Calculated properties

Ru₂B₃ [P6₃/mmc], +1% biaxial strain in (0001), no Poisson relaxation / PET-MAD-S 1.6 (machine-learned potential) / energy relative to the unstrained cell 3.951 meV/atom / mean in-plane stress, positive in tension 6.635 GPa